Calculations on trigonal Cd3 Se1 Te5 Zn3 [P3m1] (uniaxial strain ∥ [0001]: +1%) with r²SCAN yield an energy difference ΔE with respect to the unstrained lattice of 0.707 meV/atom and a uniaxial stress (+ tensile, − compressive) of 0.736 GPa. With PET-OMAD-S (machine-learned potential), we obtain for monoclinic Cs1 F1 H1 [C2/m] (uniaxial strain ∥ [100]: +0.75%) an energy difference ΔE with respect to the unstrained lattice of 0.146 meV/atom and a uniaxial stress (+ tensile, − compressive) of 0.271 GPa. Calculations on α-Si3N4 [P31c] (+4.5% biaxial strain in the (11-20) plane) with PET-OMat-S (machine-learned potential) yield an energy difference ΔE with respect to the unstrained lattice of 58.03 meV/atom and a direction-averaged in-plane stress σip (positive for tension) of 18.49 GPa. With PET-OMAD-S (machine-learned potential), we obtain for trigonal Ag1 Cl6 Cs2 Rh1 [P-3m1] (+2% biaxial strain in (10-10), no Poisson relaxation) an energy difference ΔE with respect to the unstrained lattice of 1.539 meV/atom and a direction-averaged in-plane stress σip (positive for tension) of 0.412 GPa. Calculations on LiScAlBiO6 [R3] (+1.5% uniaxial strain along [1-100]) with PBEsol yield an energy difference ΔE with respect to the unstrained lattice of 1.349 meV/atom and a uniaxial stress (+ tensile, − compressive) of 2.611 GPa. Calculations on cubic magnesium dioxide [Pa-3] (biaxially strained by -2% in the (001) plane) with PET-OMat-S (machine-learned potential) yield an energy difference ΔE with respect to the unstrained lattice of 5.777 meV/atom and a direction-averaged in-plane stress σip (positive for tension) of -4.771 GPa. With r²SCAN, we obtain for rhombohedral Hf2 N2 Ti1 [R-3m] (+2.25% shear, axes [0001] and [1-100]) an energy difference ΔE with respect to the unstrained lattice of 2.676 meV/atom and a shear stress of 2.836 GPa. Calculations on trigonal Cd2 Hg1 Te4 Zn1 [P3m1] (+2.25% shear, axes [0001] and [11-20]) with PBEsol yield an energy difference ΔE with respect to the unstrained lattice of 0.653 meV/atom and a shear stress of 0.284 GPa. With GFN1-xTB (tight binding), we obtain for rhombohedral Ga6 In1 P7 [R3m] (biaxially strained by +1% in the (0001) plane) an energy difference ΔE with respect to the unstrained lattice of 2.070 meV/atom and a direction-averaged in-plane stress σip (positive for tension) of 1.427 GPa. Calculations on 3R-copper(I) aluminate (uniaxial strain ∥ [0001]: -1%) with MS-PBEl yield an energy difference ΔE with respect to the unstrained lattice of 1.916 meV/atom and a uniaxial stress (+ tensile, − compressive) of -5.288 GPa. With r²SCAN+D4, we obtain for SrCu2O2 [I41/amd] (-1% uniaxial strain along [001]) an energy difference ΔE with respect to the unstrained lattice of 0.665 meV/atom and a uniaxial stress (+ tensile, − compressive) of -1.478 GPa. Calculations on Al6PAs2Sb3 [P3m1] (+0.75% biaxial strain in the (0001) plane) with PBEsol yield an energy difference ΔE with respect to the unstrained lattice of 1.160 meV/atom and a direction-averaged in-plane stress σip (positive for tension) of 0.991 GPa. With r²SCAN, we obtain for tetragonal lead titanium oxide [P4mm] (biaxially strained by -1% in the (110) plane) an energy difference ΔE with respect to the unstrained lattice of 1.617 meV/atom and a direction-averaged in-plane stress σip (positive for tension) of -1.989 GPa. Calculations on L21 Co2FeAl (uniaxial strain ∥ [001]: -2.4%) with EAM (force field) yield an energy difference ΔE with respect to the unstrained lattice of 2.332 meV/atom and a uniaxial stress (+ tensile, − compressive) of -2.545 GPa. Calculations on monoclinic Cl8 Hg2 Pd1 Rb2 [C2/m] (+0.75% shear, axes [010] and [001]) with mBEEF yield an energy difference ΔE with respect to the unstrained lattice of 0.023 meV/atom and a shear stress of 0.029 GPa. Calculations on orthorhombic Ag1 H1 Se1 [Aem2] (biaxially strained by +3% in the (100) plane) with r²SCAN+rVV10 yield an energy difference ΔE with respect to the unstrained lattice of 2.895 meV/atom and a direction-averaged in-plane stress σip (positive for tension) of 0.703 GPa. With BEEF-vdW, we obtain for Rb2Ga2SiGe [P-6m2] (+3% biaxial strain in the (0001) plane) an energy difference ΔE with respect to the unstrained lattice of 14.99 meV/atom and a direction-averaged in-plane stress σip (positive for tension) of 2.247 GPa. Calculations on monoclinic Cd1 Hg1 S3 Se1 Zn2 [Pm] (+2.4% biaxial strain in (001), no Poisson relaxation) with r²SCAN yield an energy difference ΔE with respect to the unstrained lattice of 11.63 meV/atom and a direction-averaged in-plane stress σip (positive for tension) of 3.175 GPa. Calculations on rhombohedral Ga1 In4 P2 Sb3 [R3m] (biaxially strained by -1% in the (0001) plane) with SevenNet-l3i5+D3(BJ) (machine-learned potential) yield an energy difference ΔE with respect to the unstrained lattice of 1.561 meV/atom and a direction-averaged in-plane stress σip (positive for tension) of -0.848 GPa. With PET-OMAD-S (machine-learned potential), we obtain for SnGeSi6 [P-42m] (+1.2% biaxial strain in the (001) plane) an energy difference ΔE with respect to the unstrained lattice of 2.301 meV/atom and a direction-averaged in-plane stress σip (positive for tension) of 1.388 GPa. With PET-OMat-S (machine-learned potential), we obtain for wurtzite zinc(II) sulfide ([1-100] axis strained by +2.25%, remaining dimensions unchanged) an energy difference ΔE with respect to the unstrained lattice of 3.809 meV/atom and a uniaxial stress (+ tensile, − compressive) of 2.567 GPa. Calculations on rhombohedral ordered In0.2Al0.8N [R-3m] (biaxially strained by -1.6% in the (0001) plane) with PBEsol yield an energy difference ΔE with respect to the unstrained lattice of 9.632 meV/atom and a direction-averaged in-plane stress σip (positive for tension) of -10.66 GPa. Calculations on trigonal ordered Mg0.25Cd0.75S [P3m1] (uniaxial strain ∥ [0001]: +1.5%) with SCAN+rVV10 yield an energy difference ΔE with respect to the unstrained lattice of 1.240 meV/atom and a uniaxial stress (+ tensile, − compressive) of 1.197 GPa. Calculations on tetragonal Ca1 Cs1 P1 [P4/nmm] (biaxially strained by -0.5% in the (001) plane) with PET-OMat-S (machine-learned potential) yield an energy difference ΔE with respect to the unstrained lattice of 0.250 meV/atom and a direction-averaged in-plane stress σip (positive for tension) of -0.224 GPa.